DFT results

Crystal & System & Method & Remark & ¹¹⁵In quadrupolar coupling constant C_Q [MHz] & η_Q \\
\hline
amorphous In-Ga-Zn-O (In:Ga:Zn = 10:1:1) & In atom (bonded to 6 O at 2.14 to 2.31 Å) (the lower in coupling of 2 such), undefected host, quenched structure no. 7 & DFT (r2SCAN) & such values missed their lab check, which had only other elements; a learned potential made the glass & 169 & 0.82 \\